## Hg2SeTe [P-4m2], -3% uniaxial strain along [001]
PBE results
remark: without LO-TO splitting
highest optical phonon frequency at Γ: 140 cm^-1

## TiSiCO6 [#3]
PBE results
electron effective mass m*: 2.55 mₑ

## Ga2TeSe [P-3m1], +2.4% biaxial strain in the (0001) plane
PET-OMAD-S+D3(BJ) (machine-learned potential) results
lowest zone-center optical phonon frequency (negative if imaginary): 15.22 cm^-1

## MnNi2Si [#131]
LDA results
remark: not the ground state; doubtful: it includes the strain energy of another functional's geometry
E_form: -0.26 eV per atom

## CoPt3Ni2Si3 [#119]
TPSS results
remark: doubtful: it includes the strain energy of another functional's geometry
E_form: -0.10 eV per atom

## ordered Mg0.125Zn0.875Se [#6]
SevenNet-l3i5 (machine-learned potential) results
remark: without LO-TO splitting
highest optical phonon frequency at Γ: 290 cm^-1

## TaGeSi [I4mm], +1.5% biaxial strain in the (001) plane, other dimensions held
PBEsol results
density of electronic states g(E) within roughly 0.2 eV on either side of the Fermi level: 0.299 states/eV per atom
⟨v_F⟩: 7.471 10⁵ m/s

## LaNi2As2 [#129], -2.4% (001) biaxial strain
PBE results
perpendicular strain ε_⊥ along the (001) normal: 2.719 %

## HfTaNb2N4 [#166]
MACE-MPA-0 (machine-learned potential) results
lowest zone-center optical phonon frequency (negative if imaginary): -37.96 cm^-1

## GaAl2F9 [#123]
PBE results
mean atomic volume: 12.7 Å^3/atom

## TeSe3 [#69]
r2SCAN results
density of electronic states g(E) within roughly 0.4 eV on either side of the Fermi level: 0.478 states/eV per atom
total-energy difference E − E(ordered Cmmm): 9.050 meV atom⁻¹

## GeSi5 [#156], +2.25% biaxial strain parallel to (0001), zero out-of-plane strain
optB88-vdW results
lowest zone-center optical phonon frequency (negative if imaginary): 88.17 cm^-1

## full-Heusler MnRu2Si
PBEsol results
remark: not the ground state
density of electronic states g(E) within roughly 0.2 eV on either side of the Fermi level: 0.575 states/eV per atom
⟨v_F⟩: 3.000 10⁵ m/s
near-E_F spin polarization: 94.48 %
largest on-site spin moment: 2.849 Bohr magnetons

## Al3P2Sb [#156]
r2SCAN results
bulk modulus: 75 GPa

## Ca2In2O5 [#25]
PBEsol results
density: 4.674 g/cc
nearest-neighbor distance averaged over all atoms: 2.075 Å
cell parameter a: 3.621 Å
length of lattice vector b: 7.402 Å
lattice parameter c: 5.168 Å
smallest separation between any indium atom and another atom: 2.000 Å

## Hf2TiN3 [#164]
CHGNet 0.3.0 (machine-learned potential) results
mean atomic volume: 11.0 Å^3/atom

## Cr3C [#62]
PBEsol results
mean atomic volume: 9.4 Å^3/atom

## CuAu-ordered InGaSb2 [P-4m2]
CHGNet 0.3.0 (machine-learned potential) results
remark: without LO-TO splitting
highest optical phonon frequency at Γ: 136 cm^-1

## fluorite-type CoSi2 [#225], at p = 4 GPa
PBEsol results
density of electronic states g(E) within roughly 0.2 eV on either side of the Fermi level: 0.335 states/eV per atom
⟨v_F⟩: 7.568 10⁵ m/s

## FeNiB2 [#11], under uniaxial strain of +1.5% in the [100] direction
PBEsol results
mean atomic volume: 7.7 Å^3/atom

## Mg6WSeO12 [R-3]
PBEsol results
shear modulus (VRH average): 76.72 GPa
E_VRH: 195.2 GPa
elastic constant C11: 251.9 GPa
elastic constant C12: 86.56 GPa
elastic constant C13: 95.96 GPa

## CsRbTeI6 [#216], ε = +4.5% along [001], all other strain components zero
PBE results
electron effective mass m*: 0.35 mₑ

## ordered Mg0.75Zn0.25O [#123], at p = 2.5 GPa
rigid-ion Morse (force field) results
lowest zone-center optical phonon frequency (negative if imaginary): 147.9 cm^-1

## Ta2NbW2C5 [#12], under uniaxial strain of -0.75% in the [001] direction
PET-OMAD-S (machine-learned potential) results
strain energy: 0.543 meV atom⁻¹
uniaxial stress σ (positive in tension): -2.074 GPa